| compound | case | functional | remark | result |
|---|---|---|---|---|
| rock-salt MgO | rhodium incorporated on the magnesium sublattice, total magnetization (μB): 1 for q = 0, 2 for q = -1 | DD-r2SCAN | the carrier changes its orbital on the way; from an extrapolated curve; such barriers missed their lab check, and real ones can be far lower | classical capture barrier from the configuration-coordinate curves (hole capture at charge -1) 2.13 eV |
| amorphous In-Zn-O with In:Zn = 2:1 | Zn atom (bonded to 5 O; 2.53 Å from the defect) at interstitial H (charge -1; as a hydroxyl; nearest metals In at 2.2 Å, In at 2.5 Å, Zn at 2.5 Å, In at 2.9 Å and Zn at 3.2 Å) | HSE06 on r2SCAN geometries | such values missed their lab check; a learned potential made the glass; it may ionize in a larger cell; metals trap two of the electrons, and in HSE06 such forms are almost never as stable as charge +1 | quadrupole coupling C_Q of ⁶⁷Zn -17.5 MHz |